DFT results

| Compound | Symmetry | Case | Method | Remark | Result |
|---|---|---|---|---|---|
| lithium niobite (NbLiO2) | - | Ir dopant on a Li site (IrLi), 25% Ir-doped | PBEsol | doubtful: the moment doesn't fit the electron count, so bands are partly filled on this k-mesh | net spin moment of the cell 1.787 μB; largest spin moment on one atom 1.582 μB |
| BaNiO3 (barium nickel oxide) | P6_3mc, no. 186 | Ti dopant on a Ba site (TiBa), sublattice concentration 1/6 | PBEsol+SOC | - | net spin moment of the cell 2.002 μB; largest spin moment on one atom 0.437 μB; largest orbital moment on one atom, in size 0.031 μB |
| K2H2FeOF5 | C2/c, no. 15 | Sr dopant on a K site (SrK), sublattice concentration 1/8 | r2SCAN+rVV10 | - | net spin moment of the cell 19 μB; largest spin moment on one atom 4.054 μB |
| rutile GeO2 | P4_2/mnm, no. 136 | Li dopant on a Ge site (LiGe), sublattice concentration 1/8 | GAM | - | net spin moment of the cell 2.969 μB; largest spin moment on one atom 0.327 μB |